DFT results

At the DFT-HSE06 level, Cd3ZnS4 (P-43m) shows a calculated least direct gap of 2.37 eV.
According to DFT-HSE06, RbBaP (Pnma, orthorhombic) has a calculated band gap of 1.74 eV.
At the DFT-r2SCAN level, Th2Co2Tl (P4/mbm) shows an energy of formation of -0.15 eV/atom.
According to r2SCAN+U, dolomite-type MnSn(BO3)2 has an energy of the cheapest swap of two unlike atoms of 1.84 eV.